{"compound": "Mo2O3", "space_group": "P6322", "method": "hybrid DFT (HSE06)", "average altermagnetic spin splitting (HSE06) [eV]": 0.018}